First-principles data

low-temperature monoclinic sodium closo-dodecaborate by r²SCAN => B 2p electron count per atom (filled states) 2.5, band center ε_2p − E<sub>VBM</sub> of occupied B states -2.24 eV, H 1s electron count per atom (filled states) 1.0, band center ε_1s − E<sub>VBM</sub> of occupied H states -2.42 eV
cubic TaWCrMn (F-43m) by r²SCAN => Ta 5d electron count per atom (filled states) 4.0, DOS-weighted average of E − E<sub>F</sub> over occupied Ta 5d states -2.94 eV, W 5d electron count per atom (filled states) 4.9, DOS-weighted average of E − E<sub>F</sub> over occupied W 5d states -3.10 eV, Cr 3d electron count per atom (filled states) 5.3, DOS-weighted average of E − E<sub>F</sub> over occupied Cr 3d states -2.01 eV
monoclinic PbSn<sub>3</sub>S<sub>6</sub> (P2<sub>1</sub>/m) by r2SCAN+rVV10 => Pb 6s electron count per atom (filled states) 1.9, band center ε_6s − E<sub>VBM</sub> of occupied Pb states -7.04 eV, Pb 6p electron count per atom (filled states) 1.6, Sn 5s electron count per atom (filled states) 1.4, band center ε_5s − E<sub>VBM</sub> of occupied Sn states -7.22 eV, Sn 5p electron count per atom (filled states) 1.9
NiRh4Ge2 (R-3m) by r²SCAN => Ge 4p electron count per atom (filled states) 2.7, DOS-weighted average of E − E<sub>F</sub> over occupied Ge 4p states -4.34 eV
tetragonal Ti<sub>3</sub>Ru<sub>4</sub>Zn (P4/mmm) by r²SCAN => Ti 3d electron count per atom (filled states) 2.8, DOS-weighted average of E − E<sub>F</sub> over occupied Ti 3d states -2.30 eV, Ru 4d electron count per atom (filled states) 7.5, DOS-weighted average of E − E<sub>F</sub> over occupied Ru 4d states -2.34 eV, Zn 3d electron count per atom (filled states) 9.9, DOS-weighted average of E − E<sub>F</sub> over occupied Zn 3d states -6.83 eV
orthorhombic Hf<sub>2</sub>Zr<sub>3</sub>In (Pmc2<sub>1</sub>) by r²SCAN => Hf 5d electron count per atom (filled states) 2.9, DOS-weighted average of E − E<sub>F</sub> over occupied Hf 5d states -1.65 eV, Zr 4d electron count per atom (filled states) 3.1, DOS-weighted average of E − E<sub>F</sub> over occupied Zr 4d states -1.57 eV, In 5s electron count per atom (filled states) 1.1, DOS-weighted average of E − E<sub>F</sub> over occupied In 5s states -6.15 eV
tephroite (manganese orthosilicate) by r2SCAN+U => Mn 3d electron count per atom (filled states) 5.2, band center ε_3d − E<sub>VBM</sub> of occupied Mn states -2.44 eV, Si 3p electron count per atom (filled states) 0.9, band center ε_3p − E<sub>VBM</sub> of occupied Si states -5.70 eV, O 2p electron count per atom (filled states) 5.2, band center ε_2p − E<sub>VBM</sub> of occupied O states -4.22 eV
Ba3Al2Ge4 (C2/m) by r²SCAN => Ge 4p electron count per atom (filled states) 3.5, DOS-weighted average of E − E<sub>F</sub> over occupied Ge 4p states -2.36 eV
cubic La<sub>6</sub>Pd<sub>6</sub>P<sub>17</sub> (I-43m) by r²SCAN => P 3p electron count per atom (filled states) 3.5, DOS-weighted average of E − E<sub>F</sub> over occupied P 3p states -4.10 eV
triclinic Rb<sub>2</sub>MnGeI<sub>6</sub> (P1) by r2SCAN+U+rVV10 => Rb 4p electron count per atom (filled states) 6.0, band center ε_4p − E<sub>VBM</sub> of occupied Rb states -10.35 eV, Mn 3d electron count per atom (filled states) 5.3, band center ε_3d − E<sub>VBM</sub> of occupied Mn states -3.78 eV, Ge 4s electron count per atom (filled states) 1.9, band center ε_4s − E<sub>VBM</sub> of occupied Ge states -6.21 eV
monoclinic KCeBr<sub>3</sub> (C2/m) by r2SCAN+U => K 3p electron count per atom (filled states) 6.0, band center ε_3p − E<sub>VBM</sub> of occupied K states -15.26 eV, Ce 5d electron count per atom (filled states) 1.8, Ce 4f electron count per atom (filled states) 1.2, band center ε_4f − E<sub>VBM</sub> of occupied Ce states -1.22 eV, Br 4p electron count per atom (filled states) 5.5
triclinic YPSe<sub>2</sub>S<sub>2</sub> (P-1) by r2SCAN+rVV10 => Y 4d electron count per atom (filled states) 1.7, P 3p electron count per atom (filled states) 2.9, Se 4p electron count per atom (filled states) 4.4, band center ε_4p − E<sub>VBM</sub> of occupied Se states -2.01 eV, S 3p electron count per atom (filled states) 4.6, band center ε_3p − E<sub>VBM</sub> of occupied S states -2.84 eV
tetragonal La<sub>2</sub>HfN<sub>2</sub>Se<sub>2</sub> (I4/mmm) by r²SCAN => N 2p electron count per atom (filled states) 4.1, band center ε_2p − E<sub>VBM</sub> of occupied N states -2.44 eV, Se 4p electron count per atom (filled states) 4.6, band center ε_4p − E<sub>VBM</sub> of occupied Se states -2.65 eV
orthorhombic Sc<sub>3</sub>RhGaAl<sub>2</sub>Sn<sub>2</sub> (Amm2) by r²SCAN => Sn 5p electron count per atom (filled states) 3.1, DOS-weighted average of E − E<sub>F</sub> over occupied Sn 5p states -3.23 eV
rhombohedral tellurium (R-3m) by r2SCAN+rVV10 => Te 5s electron count per atom (filled states) 1.9, DOS-weighted average of E − E<sub>F</sub> over occupied Te 5s states -11.63 eV, Te 5p electron count per atom (filled states) 4.0, DOS-weighted average of E − E<sub>F</sub> over occupied Te 5p states -3.41 eV
monoclinic CoIrAs<sub>6</sub> (C2/m) by r²SCAN => Co 3d electron count per atom (filled states) 7.9, DOS-weighted average of E − E<sub>F</sub> over occupied Co 3d states -2.50 eV, Ir 5d electron count per atom (filled states) 7.9, DOS-weighted average of E − E<sub>F</sub> over occupied Ir 5d states -3.81 eV, As 4s electron count per atom (filled states) 1.7, DOS-weighted average of E − E<sub>F</sub> over occupied As 4s states -11.68 eV
orthorhombic TaClF<sub>8</sub> (Pcca) by r2SCAN+rVV10 => Ta 5d electron count per atom (filled states) 2.0, band center ε_5d − E<sub>VBM</sub> of occupied Ta states -3.50 eV, Cl 3p electron count per atom (filled states) 3.4, band center ε_3p − E<sub>VBM</sub> of occupied Cl states -4.46 eV, F 2p electron count per atom (filled states) 5.4, band center ε_2p − E<sub>VBM</sub> of occupied F states -2.49 eV
tetragonal CaCdF<sub>4</sub> (P4/mmm) by r²SCAN => Cd 4d electron count per atom (filled states) 10, band center ε_4d − E<sub>VBM</sub> of occupied Cd states -4.68 eV, F 2p electron count per atom (filled states) 5.8, band center ε_2p − E<sub>VBM</sub> of occupied F states -1.58 eV
orthorhombic Y<sub>2</sub>PtZn<sub>5</sub> (Cmcm) by r²SCAN => Y 4d electron count per atom (filled states) 2.5, DOS-weighted average of E − E<sub>F</sub> over occupied Y 4d states -2.30 eV, Pt 5d electron count per atom (filled states) 9.1, DOS-weighted average of E − E<sub>F</sub> over occupied Pt 5d states -3.28 eV, Zn 3d electron count per atom (filled states) 10, DOS-weighted average of E − E<sub>F</sub> over occupied Zn 3d states -7.47 eV
Mn3Pd4Pt (Cmmm) by r²SCAN => Mn 3d electron count per atom (filled states) 5.4, DOS-weighted average of E − E<sub>F</sub> over occupied Mn 3d states -3.10 eV, Pd 4d electron count per atom (filled states) 9.4, DOS-weighted average of E − E<sub>F</sub> over occupied Pd 4d states -2.89 eV, Pt 5d electron count per atom (filled states) 9.2, DOS-weighted average of E − E<sub>F</sub> over occupied Pt 5d states -2.87 eV
tetragonal silver hexafluorotantalate (P4<sub>2</sub>/mcm) by r²SCAN => Ag 4d electron count per atom (filled states) 10, band center ε_4d − E<sub>VBM</sub> of occupied Ag states -0.39 eV, Ta 5d electron count per atom (filled states) 2.0, band center ε_5d − E<sub>VBM</sub> of occupied Ta states -5.63 eV, F 2p electron count per atom (filled states) 5.5, band center ε_2p − E<sub>VBM</sub> of occupied F states -4.18 eV
Na2NiPdF8 (Cmmm) by r2SCAN+U => Ni 3d electron count per atom (filled states) 8.1, band center ε_3d − E<sub>VBM</sub> of occupied Ni states -2.08 eV, Pd 4d electron count per atom (filled states) 7.5, band center ε_4d − E<sub>VBM</sub> of occupied Pd states -4.35 eV, F 2p electron count per atom (filled states) 5.6, band center ε_2p − E<sub>VBM</sub> of occupied F states -3.17 eV
tetragonal ZnGa<sub>2</sub>Bi<sub>2</sub> (P4/mbm) by r²SCAN => Zn 3d electron count per atom (filled states) 9.9, DOS-weighted average of E − E<sub>F</sub> over occupied Zn 3d states -7.50 eV, Ga 4s electron count per atom (filled states) 1.4, DOS-weighted average of E − E<sub>F</sub> over occupied Ga 4s states -5.95 eV, Ga 4p electron count per atom (filled states) 2.2, DOS-weighted average of E − E<sub>F</sub> over occupied Ga 4p states -3.25 eV
monoclinic C<sub>4</sub>H<sub>4</sub>CdCl<sub>2</sub>N<sub>6</sub> (C2/c) by r2SCAN+rVV10 => Cd 4d electron count per atom (filled states) 10, band center ε_4d − E<sub>VBM</sub> of occupied Cd states -6.35 eV, C 2p electron count per atom (filled states) 2.5, band center ε_2p − E<sub>VBM</sub> of occupied C states -5.81 eV, N 2p electron count per atom (filled states) 3.2, band center ε_2p − E<sub>VBM</sub> of occupied N states -4.45 eV